ScI3, sheet | r2SCAN meta-GGA | electron affinity χ: 4.04 eV
Ca2MnBr6, Te substituting for Br (next to 2 Ca and 1 Mn) in a sheet, 1 in 18 | HSE06 hybrid DFT (remark: doubtful) | electron affinity χ: 5.47 eV
Sr2TeBr2 (P-3m1), (11-20) surface, 9.5 Å film | r2SCAN+rVV10 | electron affinity χ: 1.99 eV
GdTlSe2 (R-3m), (11-20)-oriented surface, 8.3 Å thick film | DFT (PBEsol) | electron affinity χ: 3.71 eV
ScOCl, point defect Te_Cl in a sheet, 1 out of 8 | HSE06 hybrid DFT (remark: doubtful) | electron affinity χ: 5.49 eV
Sc2S3 (R-3c), (10-10)-oriented surface, 3.7 Å thick film | HISS | electron affinity χ: 3.44 eV
MgPb4Se5 (C2/m), (100)-oriented surface, 12.2 Å thick film | DFT-LDA | electron affinity χ: 3.72 eV
Ba4SiCl4 (C2/m), (001)-oriented surface, 9.7 Å thick film | MS1 | electron affinity χ: 1.86 eV
K5H4F (Immm), (100) surface, 5.9 Å film | DFT-LDA | electron affinity χ: 1.24 eV
Li2RaSiS4 (I-42m), (100)-oriented surface, 9.9 Å thick film | DFT (PBEsol) | electron affinity χ: 3.26 eV
Bi2STeI2, neutral Bi vacancy (next to 3 I, 2 S and 1 Te) in a sheet, 36-atom cell | BLYP (remark: doubtful) | electron affinity χ: 4.98 eV
CsPbAs (R3m), (010) surface, 10.9 Å film | r2SCAN+rVV10 | electron affinity χ: 2.47 eV
MgPb2SSe2 (Imm2), (010)-oriented surface, 8.8 Å thick film | HSE06 hybrid DFT | electron affinity χ: 3.26 eV
Sn3As2S6 (P-3), (10-11) surface, 8.8 Å film | r2SCAN meta-GGA | electron affinity χ: 3.56 eV
CdAt2 (R-3m), sheet, 2-layer-thick film | MGGAC | electron affinity χ: 3.68 eV
Cs2MgI4 (I4/mmm), (100)-oriented surface, 14.5 Å thick film | HSE06 hybrid DFT | electron affinity χ: 2.47 eV
MgMn2F6 (R-3), (0001)-oriented surface, 10.1 Å thick film | r2SCAN meta-GGA | electron affinity χ: 3.09 eV
ZnSb2 (P2_1/c), (001)-oriented surface, 12.9 Å thick film | r2SCAN meta-GGA (remark: doubtful: this method may have relaxed the cell to another structure than the given one) | electron affinity χ: 4.41 eV
ScIn2N3 (Immm), (010)-oriented surface, 9.3 Å thick film | SCAN+rVV10 | electron affinity χ: 3.34 eV
Ag2HgSiSe4 (I-42m), (100) surface, 8.8 Å film | DFT (PBEsol) | electron affinity χ: 5.15 eV
Cs2ScAgF6 (Fm-3m), (110)-oriented surface, 6.3 Å thick film | HSE06 hybrid DFT | electron affinity χ: 2.57 eV
Ga3As2Sb (P31m), (10-10)-oriented surface, 18.5 Å thick film | HSE06 hybrid DFT | electron affinity χ: 3.87 eV
ZrSnS2Se2 (Pmn21), sheet, 2 layers | r2SCAN+D3(BJ) | electron affinity χ: 6.16 eV
Y2ScN3 (P-3m1), (11-20)-oriented surface, 10.0 Å thick film | DFT (PBEsol) | electron affinity χ: 2.48 eV
Al2O3 (P6_3/mmc), (10-10)-oriented surface, 5.2 Å thick film | DFT-LDA | electron affinity χ: 3.68 eV [measured: Al2O3 (phase not stated): electron affinity 1.92 eV]
WMo4S4Se6 (Cm), sheet, 2-layer-thick film | HSE06+D3(BJ) (remark: doubtful) | electron affinity χ: 4.18 eV
beta-AgGaO2, (100)-oriented surface, 5.5 Å thick film | DFT-LDA | electron affinity χ: 5.39 eV
SnGe4S4Te (R3m), (11-20) surface, 3.9 Å film | r2SCAN meta-GGA | electron affinity χ: 3.82 eV
Ag2InGaTe4 (I-42m), (100)-oriented surface, 15.7 Å thick film | BEEF-vdW | electron affinity χ: 4.25 eV
Mg2Cd3S5 (Imm2), (010)-oriented surface, 10.2 Å thick film | HSE06 hybrid DFT | electron affinity χ: 3.56 eV
HfSe2 (R-3m), sheet, 1L | r2SCAN+D3(BJ) | electron affinity χ: 4.91 eV
Zn4S3Te (R3m), (11-20)-oriented surface, 5.9 Å thick film | HSE12s+SOC | electron affinity χ: 3.23 eV